Q: What does ωB97M-V/C-PCM//B3LYP-D4 with no outer waters and a literature proton hydration energy give for the aqueous equilibrium [In(C6H5N3)(H2O)5]³⁺ + H2O ⇌ [In(C6H4N3)(H2O)6]²⁺ + H⁺ (ligand, in any protonation state: benzotriazole) (remark: the same calculation in ωB97M-V/SMD missed its lab check)?
A: The −log₁₀ Ka (T = 25 °C) is -4.2.

Task: estimate the ωB97M-V/SMD//B3LYP-D4 with no outer waters and a literature proton hydration energy result for the formation of the [TaO(OH)4(H2O)]⁻ anion by H⁺ release from aqueous [TaO(OH)3(H2O)2] (remark: this method missed its lab check; the method's mean absolute error on like measurements is 4.1 log units).
Answer: −log₁₀ Ka (T = 25 °C) 4.4 and ΔG°_rxn(25 °C) 25.1 kJ/mol

Task: estimate the ωB97M-V/SMD//B3LYP-D4 with no outer waters and a literature proton hydration energy result for the aqueous equilibrium C6H22N4⁴⁺ ⇌ C6H21N4³⁺ + H⁺ (ligand, in any protonation state: triethylenetetramine) (remark: this method missed its lab check; the method's mean absolute error on like measurements is 3.0 log units).
Answer: −log₁₀ Ka (T = 25 °C) -0.9 and ΔG°_rxn(25 °C) -5.2 kJ/mol

Q: What does LC-ωPBE-D3(BJ)/SMD//B3LYP-D4 with no outer waters and a literature proton hydration energy give for the aqueous equilibrium [HfF3(OH)(H2O)2] ⇌ [HfF3(OH)2(H2O)]⁻ + H⁺ (remark: the same calculation in ωB97M-V/SMD missed its lab check; the method's mean absolute error on like measurements is 4.1 log units)?
A: The −log₁₀ Ka (T = 25 °C) is 6.5.

Q: What does ωB97M-V/SMD//B3LYP-D4 with 12 explicit outer waters give for the formation of the [MoO2F2(OH)(H2O)]⁻ anion by H⁺ release from aqueous [MoO2F2(H2O)2] (remark: this method missed its lab check; the method's mean absolute error on like measurements is 1.6 log units)?
A: The −log₁₀ Ka (T = 25 °C) is 4.4 and the ΔG°_rxn(25 °C) is 24.9 kJ/mol.

Q: What does ωB97M-V/SMD//B3LYP-D4 with 12 explicit outer waters plus a DLPNO-CCSD(T) correction found without them give for the aqueous equilibrium [SiF(OH)4]⁻ ⇌ [SiO2F(OH)]²⁻ + H2O + H⁺ (remark: the same calculation in ωB97M-V/SMD missed its lab check; the method's mean absolute error on like measurements is 1.9 log units)?
A: The −log₁₀ Ka (T = 25 °C) is 11.6.

Task: estimate the r2SCAN-D4/SMD//B3LYP-D4 with no outer waters and a literature proton hydration energy result for the reaction [NbO(OH)2(H2O)3]⁺(aq) ⇌ [NbO(OH)3(H2O)2](aq) + H⁺(aq) (remark: the same calculation in ωB97M-V/SMD missed its lab check; the method's mean absolute error on like measurements is 4.0 log units).
Answer: −log₁₀ Ka (T = 25 °C) -0.4

Task: estimate the ωB97M-V/C-PCM//B3LYP-D4 with no outer waters and a literature proton hydration energy result for the acid dissociation C5H6N⁺ ⇌ C5H5N + H⁺ in water (ligand, in any protonation state: pyridine) (remark: the same calculation in ωB97M-V/SMD missed its lab check).
Answer: −log₁₀ Ka (T = 25 °C) 1.9

Q: What does ωB97M-V/C-PCM//B3LYP-D4 with no outer waters and a literature proton hydration energy give for the formation of the [Cu(CH2N5)(OH)]⁻ anion by H⁺ release from aqueous [Cu(CH2N5)(H2O)] (ligand, in any protonation state: 5-aminotetrazolate) (remark: the same calculation in ωB97M-V/SMD missed its lab check)?
A: The −log₁₀ Ka (T = 25 °C) is 7.0.

Task: estimate the DLPNO-CCSD(T)/CBS//B3LYP-D4 plus ωB97M-V/SMD solvation with no outer waters and a literature proton hydration energy result for the formation of the [Ti(C2O4)(OH)3(H2O)]⁻ anion by H⁺ release from aqueous [Ti(C2O4)(OH)2(H2O)2] (ligand, in any protonation state: oxalate) (remark: the same calculation in ωB97M-V/SMD missed its lab check; the method's mean absolute error on like measurements is 4.4 log units).
Answer: −log₁₀ Ka (T = 25 °C) 2.2

Q: What does ωB97M-V/SMD//B3LYP-D4 with 12 explicit outer waters give for the dissociation of [Ga(OH)2(H2O)4]⁺ into [Ga(OH)3(H2O)2], H2O and H⁺ in water (remark: this method missed its lab check; the method's mean absolute error on like measurements is 1.6 log units)?
A: The −log₁₀ Ka (T = 25 °C) is 5.5 and the ΔG°_rxn(25 °C) is 31.3 kJ/mol.

Q: What does ωB97M-V/SMD//B3LYP-D4 with no outer waters and a literature proton hydration energy give for the proton dissociation step [Y(NH3)(H2O)7]^3+ <=> [Y(NH3)(OH)(H2O)6]^2+ + H^+ in water (remark: this method missed its lab check; the method's mean absolute error on like measurements is 4.1 log units)?
A: The −log₁₀ Ka (T = 25 °C) is 7.3 and the ΔG°_rxn(25 °C) is 41.6 kJ/mol.